crystal; space group; case; method; remark; surface energy [J/m2]
In2O3; Ima2; (310) surface; r2SCAN; -; 1.2
VAl2O5(10-1) surface; C2/c, no. 15; -; r2SCAN; -; 1.2
PtNbGe(210) surface; Pnma, no. 62; -; r2SCAN; -; 1.5
Al2MgGeN4(100) surface; Pmn21, no. 31; -; r2SCAN; -; 2.2
RuSr3NaO6(10-11) surface; R-3c, no. 167; -; r2SCAN; may be polar; 1.2
CdHg2TeSe2(310) surface; Cmc21, no. 36; -; r²SCAN+rVV10; -; 0.3
CoFe3(10-10) surface; P-6m2, no. 187; -; r2SCAN; -; 2.1
Au2Y5(100) surface; C2/c, no. 15; -; r2SCAN; -; 1.2
Ta3Se2(001) surface; I4/mmm, no. 139; -; r²SCAN+rVV10; -; 0.2
ScBeCsSe3(130) surface; Cmcm, no. 63; -; r2SCAN; -; 0.2
In2CdGeN4(102) surface; I-42m, no. 121; -; r2SCAN; -; 1.6
CrCoO4(011) surface; Cmcm, no. 63; -; r2SCAN; -; 0.5
HfNb6Mo2; C2/m; (310) surface; r2SCAN; -; 2.3
Mg9Si5; P63/m; (11-22) surface; r2SCAN; -; 0.9
Cd3Cu2P10(10-14) surface; R3m, no. 160; -; r2SCAN; may be polar; 0.7
GaFeMgO4(110) surface; Imma, no. 74; -; r²SCAN+U; -; 1.2
AlCo2(103) surface; P4/mmm, no. 123; -; r2SCAN; -; 2.3
C4N4S3(001) surface; Pbcn, no. 60; -; r²SCAN+rVV10; -; 0.2
Mo2Na2O7(112) surface; Cmce, no. 64; -; r2SCAN; -; 0.5
Tl2S3(021) surface; Cc, no. 9; -; r²SCAN+rVV10; -; 0.3
HgBaS2(101) surface; Pmc21, no. 26; -; r²SCAN+rVV10; -; 0.6
Ta4Ba3O12(11-21) surface; P-6m2, no. 187; -; r2SCAN; -; 1.0
AgFe(SeO4)2; C2/m; (111) surface; r²SCAN+U; -; 0.5
CdFe2(331) surface; Fd-3m, no. 227; -; r2SCAN; -; 1.5
Ga2Fe6B(311) surface; Fm-3m, no. 225; -; r2SCAN; -; 1.8
GaNi3Mn(001) surface; C2/c, no. 15; -; r2SCAN; -; 1.7
Ga5ZnTi4(120) surface; P4/m, no. 83; -; r2SCAN; -; 1.6
Al4CaSrO8(100) surface; P21, no. 4; -; r2SCAN; -; 1.3
MnTeS(0001) surface; P3m1, no. 156; -; r²SCAN+rVV10; -; 0.2
CoHf5(010) surface; Cmcm, no. 63; no spin; r2SCAN; -; 2.0
CuBSeS(110) surface; I212121, no. 24; -; r2SCAN; -; 0.3
stannite CdCu2SiTe4(001) surface; -; -; r2SCAN; may be polar; 0.8